Simulation summary

When AlInGa2Zn2O8 (Pm, #6) is calculated with DFT (LDA), the mixing energy relative to InGaZnO4 and AlGaZnO4 in the R3m structure is -6.678 meV per atom.